Calculations on an O atom (neighbours Ga at 1.82 Å (which has 4 O), In at 2.10 Å (4 O), In at 2.12 Å (5 O); 3.36 Å from the defect) at an O vacancy with one H 3.8 Å away (charge 0; as H on metal; the missing O was bonded to 1 In and 2 Zn; the metals nearest to the vacant site are Zn at 1.8 Å, In at 1.9 Å, Zn at 2.1 Å, Zn at 2.5 Å and Zn at 3.2 Å) in low-density a-InGaZnO4 model with ρ = 5.24 g·cm⁻³ with r2SCAN (remark: not checked against measurements; a learned potential made the glass; this form is never the stable one in HSE06) yield a one-third of the trace of the ¹⁷O hyperfine tensor of -56.3 MHz, a smallest-magnitude ¹⁷O A-tensor principal component of -45.4 MHz, a principal ¹⁷O HFCC (middle in magnitude) of -45.4 MHz and a largest-magnitude principal value of the ¹⁷O hyperfine tensor of -78.0 MHz.